* solid Ga(C8H19N2)Cl2 (C8H19N2 has SMILES CN(C)CC[N-]C(C)(C)C), molecular crystal, space group P21, 2 formula units per primitive cell, hypothetical packing copied from the Al analogue: PBE0-D4//rev-vdW-DF2 (remark: the same calculation in rev-vdW-DF2 missed its lab check on differences between like compounds) sublimation energy excluding zero-point and thermal contributions 110.1 kJ/mol, Δ_subH at 298 K (approximated by static Δ_subE − 2RT) 105.2 kJ/mol, D4 dispersion contribution to the static sublimation energy 92.6 kJ/mol
* Hf (P63/mmc), Co migration by the vacancy mechanism, on Hf's site, paired with a vacancy of Hf: DFT (r2SCAN) local magnetic moment on Co in the most stable configuration 1.65 Bohr magnetons, relaxation volume in the lowest-energy state -17.5 Å3, shortest Co-Hf distance in the lowest-energy state 2.74 Å
* In₀.₅Ga₀.₅As coherently grown on (001)-oriented InP, mean line of the regular Ga atoms inside the In0.5Ga0.5As in a stack: r2SCAN ΔSCF on HSE06 geometries (remark: one small model of the interface; the alloy is an ordered stand-in) E_B(Ga 2p, solid, from In₀.₅Ga₀.₅As VBM) − E_B(Ga 2p, GaCl₃ gas, from E_vac) -9.34 eV
* reaction 3 Mo(CO)6(g) + SiCl4(g) + 2 H2(g) → Mo3Si(s) + 18 CO(g) + 4 HCl(g): rev-vdW-DF2 (remark: this method missed its lab check, putting depositions too far uphill) reaction energy (electronic) 16.95 eV, reaction free energy ΔG(T = 200 °C, p_i = 1 bar for each gas) 4.90 eV, reaction free energy ΔG(T = 300 °C, p_i = 1 bar for each gas) 2.60 eV, reaction free energy ΔG(T = 400 °C, p_i = 1 bar for each gas) 0.33 eV
* free-standing TiO₂(001) thin film (rutile, P42/mnm, 16 cation layers), bare: r2SCAN+rVV10 (remark: not checked against measurements; these methods wrongly put other TiO2 phases below rutile) excess energy over the rutile-type (P42/mnm) bulk crystal 280.4 meV per cation
* amorphous In-Ga-Zn oxide (In:Ga:Zn = 1:1:2), O atom (bonded to 2 In and 1 Zn; 3.09 Å from the defect) at an O vacancy holding one H (charge +1; as H on metal; the missing O was bonded to 2 In and 2 Zn; nearest metals Zn at 1.9 Å, In at 2.1 Å, In at 2.5 Å, Zn at 3.0 Å and Ga at 3.4 Å): DFT (r2SCAN) (remark: not checked against measurements; a learned potential made the glass; without the cell's charged background, about 0.2 eV higher per unit of positive charge; with the core hole its sign may differ) initial-state O 1s core-level binding energy shift relative to the O average in the defect-free film -0.69 eV, O 1s binding energy shift without final-state effects, relative to the same atom in the absence of the defect -0.07 eV
* 2H-WSe₂ (#194), P(Se)–Hᵢ center, 2H polytype, at the measured lattice, charge 0, atom: P with 1 H at 1.41 Å, 3 W at 2.38 Å and 1 Se at 3.05 Å, part of the defect: HSE06 ΔSCF on r2SCAN geometries (remark: such values missed their lab check, which had only other elements) P 2p core-level binding energy shift relative to substitutional P on the Se site in charge state -1 1.76 eV
* amorphous SiO₂ surface bearing 4.1 Si-CH₃ groups per square nanometer, etch step (*O)2Si(CH3)2 + HCl(g) → (*O)SiCl(CH3)2 + *OH (HCl breaking the Si-O back bond), at the Si that starts bonded to O at 1.64, O at 1.65, C at 1.84 and C at 1.85 Å, whose 1.65 Å bond breaks, 1.45 nm² cell: r2SCAN+rVV10 (remark: one patch of a glass that a learned potential made; one site of one small amorphous model) Si-Cl distance at the transition state (a bond that the reaction forms) 2.42 Å, O-H distance at the transition state (a bond that the reaction forms) 0.99 Å, scissile Cl–H bond length in the transition structure 2.01 Å, scissile Si–O bond length in the transition structure 2.01 Å